Simulation summary

[r2SCAN+rVV10 with HSE06 band edges] TiRu(100) [Pm-3m]/Sr₂PdO₃(001) [Immm] interface (remark: this method failed a lab check: a barrier's change between two metals on one substrate): Φ_Bn = 0.982 eV, Φ_Bp = 1.05 eV
[r2SCAN+rVV10 with HSE06 band edges] Cu(111) [Fm-3m]/NiTiO₃(0001) [R-3] interface (remark: this method failed a lab check: a barrier's change between two metals on one substrate): Φ_Bn = 1.31 eV, Φ_Bp = 2.86 eV
[r2SCAN with hybrid band edges] amorphous La0.5Ti0.5O1.07N0.46 on 4H-SiC (remark: a learned potential made the glass; this method failed a lab check: barrier for electrons): CBM of the insulator relative to the semiconductor = -0.398 eV
[r2SCAN+rVV10 with HSE06 band edges] Cu(001) on CdF2(111) (fluorite structure): Φ_Bn = 0.412 eV
[r2SCAN+rVV10 with HSE06 band edges] TiSi(001) [Pnma]/Lu₂SiO₅(20-1) [C2/c] interface (remark: this method failed a lab check: a barrier's change between two metals on one substrate): Φ_Bn = 2.04 eV, Φ_Bp = 4.48 eV
[r2SCAN+rVV10 with HSE06 band edges] LaSe(100) [Fm-3m]/LaOS(201) [Cmce] interface, fit 3 (remark: this method failed a lab check: a barrier's change between two metals on one substrate): Φ_Bn = 0.426 eV, Φ_Bp = 2.09 eV
[r2SCAN+rVV10 with HSE06 band edges] Ti₄O₅(001) [I4/m]/CsPbF₃(100) [Pm-3m] interface (remark: this method failed a lab check: a barrier's change between two metals on one substrate): Φ_Bn = -0.353 eV, Φ_Bp = 3.11 eV
[r2SCAN+rVV10 with HSE06 band edges] Pd₃Sn(100) [Pm-3m]/KF(100) [Fm-3m] interface (remark: this method failed a lab check: a barrier's change between two metals on one substrate): Φ_Bn = 3.55 eV, Φ_Bp = 4.85 eV